Simulation summary

r2SCAN+rVV10 predicts that H2 adsorbed on a full inhibitor layer of (diethylamino)trimethylsilane (bound by SiMe3(NEt2) + H* → SiC3H9* + C4H11N; 0.7 per nm²) on methylated amorphous SiO2 as a model for SiOCH, with 2.8 Si–CH3 nm⁻² and 1.4 OH nm⁻² (1.45 nm² cell) (remark: this method missed its lab check on layers' densities and losses; one patch of a glass that a learned potential made; the slab may have a lower form) has a molecular adsorption energy (negative if bound) of -0.07 eV.